{"compound": "Ho2HgO4", "space_group": "C2/m", "method": "r2SCAN meta-GGA", "bulk over shear modulus": 2.35, "longitudinal sound speed [km/s]": 4.56, "transverse sound speed [km/s]": 2.38, "mean sound speed [km/s]": 2.66, "Debye temperature [K]": 324, "minimum lattice thermal conductivity [W/(m K)]": 0.87}
{"compound": "Au5Cu2In", "space_group": "I4/mmm", "method": "r2SCAN meta-GGA", "interband ε2 (0.5 eV)": 117, "interband ε2 (0.75 eV)": 48, "interband ε2 (1 eV)": 18, "interband ε2 (1.25 eV)": 10, "interband ε2 (1.5 eV)": 7.7, "interband ε2 (2 eV)": 5.9}
{"compound": "Pd5SnAs", "space_group": "P4/mmm", "method": "r2SCAN meta-GGA", "unscreened plasma energy of free electrons [eV]": 4.51, "least unscreened plasma energy over polarisations [eV]": 4.42, "plasmonic quality −ε1/ε2 at 633 nm": 0.33, "sunlight absorbed by an opaque piece [%]": 39, "daylight through a 10 nm film [%]": 22, "width of hyperbolic range [eV]": 0.00}
{"compound": "Ca3HN3Si", "space_group": "C2/c", "method": "r2SCAN meta-GGA", "volume [Å³/atom]": 13.9}